Computed values

Crystal & System & Method & Remark & Result \\
\hline
the reaction HF* → F* + H* on Si-terminated tetragonal WSi2(112) precovered with 12.1 F per nm² & 1.24 nm² cell & rev-vdW-DF2 & the layer has a lower arrangement that the search missed; the surface itself rearranges; the layer rearranges into a lower form than its reference; the search may have missed a lower arrangement of the layer; may include a further rebuilding of the surface; the saddle is mainly another motion than the bond's breaking & F-H distance in the transition state (breaking bond) 0.97 Å; magnitude of the transition state's imaginary frequency (rigid slab) 187 cm-1; net Bader charge on the adsorbate in the transition state -0.05 e; zero-point correction to the forward barrier -0.03 eV \\
clean (0001) surface of β-Si$_{3}$N$_{4}$ & C atom (bonded to 3 H and C; 3.3 Å above the adsorbate-free surface's top heavy atom; one of 5 alike) of intact adsorbed SiH2(NHtBu)2, θ = 0.67 nm⁻² & r²SCAN ΔSCF on r²SCAN+rVV10 geometries & not checked against measurements; the surface is metastable, as it has a lower form; partly dissociated, with a bond stretched by over 18%; at best metastable, as a reacted form is lower & core-level C 1s binding-energy shift (relative to C bonded to 3 H and C in gaseous SiH2(NHtBu)2) 0.38 eV; initial-state part of the C 1s shift (relative to C bonded to 3 H and C in gaseous SiH2(NHtBu)2) 1.27 eV; final-state (screening) part of the C 1s shift (relative to C bonded to 3 H and C in gaseous SiH2(NHtBu)2) -0.89 eV \\
the reaction Al(CH3CH(CH2)CH3)2* → Al(CH3CH(CH2)CH3)* + CH3CH(CH2)CH3* on Al/Cu-terminated η2-CuAl(001) (axes b < c < a) & - & optB88-vdW//rev-vdW-DF2 & the same calculation in rev-vdW-DF2 missed its lab check & activation barrier from the adsorbed reactant 0.24 eV \\
polar Pca2₁ Hf$_{0.5}$Zr$_{0.5}$O$_{2}$ containing Ba on 3.12% of cation sites together with compensating O-site vacancies on 1.56% of O sites & (001) film, -3% biaxial strain, Zr$_{16}$Hf$_{15}$BaO$_{63}$ SQS cell, homogeneous polarization switching with polar and spacer layers interchanged & r²SCAN+rVV10 & this method missed its lab check; real films switch at far lower fields & intrinsic coercive field from the path's steepest slope (forward) 15.1 MV/cm; intrinsic coercive field from the path's steepest slope (backward) 11.1 MV/cm \\